Simulation summary

RuFe₂Co₂Ni in #107
functional: r²SCAN
density of states within about 0.4 eV of the Fermi energy: 0.922 states/eV per atom
spin polarization near the Fermi level: -35.50 %
highest spin moment of any atom: 2.894 Bohr magnetons

Ge₃Si₃N₈ in #146, neutral nitrogen monovacancy (next to 1 Ge and 2 Si), supercell size: 28 atoms, reference: pure elements
functional: GGA-PBE
defect formation energy: 3.9 eV